{"compound": "(110)-oriented SrTiO3/BaZrO3 perovskite superlattice", "system": "alternating 2 and 2 cation layers, zero stress, space group P2, pseudocubic axes with a ≤ b", "method": "PBEsol on r²SCAN+rVV10 geometries", "remark": "not checked against measurements; its symmetry isn't settled", "mean Born effective charge of Ti along a [e]": 6.40, "mean Born effective charge of Ti along b [e]": 6.41, "mean Born effective charge of Ti along c [e]": 5.04, "mean Born effective charge of Zr along a [e]": 6.44, "mean Born effective charge of Zr along b [e]": 6.44, "mean Born effective charge of Zr along c [e]": 6.08}
{"compound": "amorphous InGaZnO4 (cooled at 270 K/ps)", "system": "O atom (bonded to 1 Ga and 2 Zn; 3.19 Å from the defect) at an O vacancy (charge 0; the missing O was bonded to 2 In and 2 Zn; nearest metals In at 1.4 Å, Zn at 2.0 Å, Zn at 2.0 Å, Zn at 3.3 Å and Ga at 3.3 Å)", "method": "r2SCAN", "remark": "such values missed their lab check; a learned potential made the glass; the structure isn't a minimum in HSE06; includes a lasting rearrangement of the glass", "quadrupole coupling C_Q of ¹⁷O [MHz]": 5.66, "field-gradient asymmetry η": 0.12}
{"compound": "CaCu5-type YCu5", "system": "J ⟂ [0001] within the (10-10) surface plane, single crystal, Fuchs-Sondheimer-type diffuse surfaces with p = 0", "method": "r²SCAN + a Boltzmann size-effect model", "remark": "not checked against measurements; its bulk resistivity comes from a calculation that missed its lab check", "square-wire resistivity at 295 K (5 nm wide) [μΩ cm]": 30.8, "square-wire resistivity at 295 K (10 nm wide) [μΩ cm]": 22.2, "square-wire resistivity at 295 K (20 nm wide) [μΩ cm]": 17.2}
{"compound": "LaPd2Si2", "space_group": "I4/mmm", "system": "grain-boundary-free, perfectly rough surfaces (p = 0), orientationally averaged", "method": "RPBE + a Boltzmann size-effect model", "remark": "not checked against measurements; its bulk resistivity comes from a calculation that missed its lab check", "square-wire resistivity at 295 K (5 nm wide) [μΩ cm]": 49.3, "square-wire resistivity at 295 K (10 nm wide) [μΩ cm]": 35.3, "square-wire resistivity at 295 K (20 nm wide) [μΩ cm]": 28.2, "square-wire resistivity at 295 K (50 nm wide) [μΩ cm]": 24.1}
{"compound": "hydroxylated monoclinic HfO2(-111) surface with 2.3 terminal and 2.3 bridging OH groups per nm²", "system": "reaction OH* + aniline → NHPh* + H2O, lateral cell area: 1.31 nm²", "method": "rev-vdW-DF2//r²SCAN+rVV10", "remark": "r2SCAN+rVV10 missed its lab check on barriers; a lower path may exist; an unconfirmed saddle", "activation barrier (from the adsorbed state) [eV]": 1.12, "transition-state energy (relative to the separated reactants) [eV]": -0.35}
{"compound": "gas-phase reaction TaBr → Ta + Br", "method": "a collision-limit estimate on CCSD(T)//PBE0-D3(BJ)", "remark": "not checked against measurements; spin-orbit coupling is treated only roughly; a ground state's spin is unsure", "log10 of an upper bound on the high-pressure rate constant in s⁻¹ (200 °C)": -22.4, "log10 of an upper bound on the high-pressure rate constant in s⁻¹ (300 °C)": -16.0, "log10 of an upper bound on the high-pressure rate constant in s⁻¹ (400 °C)": -11.4}
{"compound": "gas-phase dissociation InMe2(acac)⁻ → InMe2 + acac⁻", "system": "acac: acetylacetonato", "method": "ωB97M-V//ωB97X-D3(BJ)", "remark": "not checked against measurements", "dissociation energy at 0 K [eV]": 1.58}
{"compound": "single Co adatom on one pseudomorphic layer of Mo grown on Ta(110)", "method": "transition-state theory on r²SCAN+rVV10", "remark": "not checked against measurements; the added element's arrangement is assumed; the prefactor is assumed, and may be tenfold off", "rate per path of exchange with a surface atom (25 °C) [s⁻¹]": 0.0012, "rate per path of exchange with a surface atom (100 °C) [s⁻¹]": 1.3, "rate per path of exchange with a surface atom (250 °C) [s⁻¹]": 3800, "rate per path of exchange with a surface atom (400 °C) [s⁻¹]": 320000}
{"compound": "reaction Ti(CH3CH(CH3)O)(CH3C(CH3)O)* → Ti(CH3CH(CH3)O)* + CH3C(CH3)O* on Al-terminated γ-TiAl(110)", "method": "optB88-vdW//rev-vdW-DF2", "remark": "this method puts whole depositions too far uphill", "reaction energy (each species adsorbed separately) [eV]": 0.59}
{"compound": "P42/nmc tetragonal Hf0.5Zr0.5O2 containing 6.25% cerium on the metal sites", "system": "polar-phase (111) in-plane lattice, ε_∥ = -1%, this phase in its lowest-energy epitaxial orientation, single quasirandom Hf15Zr15Ce2O64 supercell", "method": "LDA", "remark": "not checked against measurements", "mean optical permittivity": 5.58}
{"compound": "wurtzite GaN", "space_group": "P63mc", "system": "As on Ga's site, charge 0, atom: N with 1 As at 1.93 Å and 3 Ga at 1.96 to 2.00 Å, 1.9 Å from the defect", "method": "PBEsol ΔSCF on r²SCAN geometries", "remark": "such values missed their lab check", "core-level N 1s binding-energy shift (relative to the perfect crystal) [eV]": 0.39}
{"compound": "amorphous oxide with a metal composition of In:Ga:Zn = 10:1:1", "system": "O atom (bonded to 3 In and 1 Zn; 2.75 Å from the defect) at an O vacancy holding one H (charge +1; as H on metal; the missing O was bonded to 3 In and 1 Zn; nearest metals In at 2.1 Å, In at 2.2 Å, Zn at 2.4 Å, In at 2.8 Å and In at 3.4 Å)", "method": "LAK on r²SCAN geometries", "remark": "such values missed their lab check; a learned potential made the glass", "quadrupole coupling C_Q of ¹⁷O [MHz]": 1.58}